First-principles data

r2SCAN on HSE06 geometries gives Hf-site Si adjacent to Hf-site Sc in ferroelectric orthorhombic HfO2 (charge -2, spin 1/2, about C1 symmetry, nucleus: Sc with 7 O at 2.13 to 2.35 Å, part of the defect, 3.25 Å from the atom with the most spin) (remark: transition-metal guests' couplings missed their lab check; the electron may be partly the host's own) an a_iso(⁴⁵Sc) of 6.93 MHz and an anisotropic hyperfine constant b of ⁴⁵Sc (A∥ = a + 2b) of 1.30 MHz.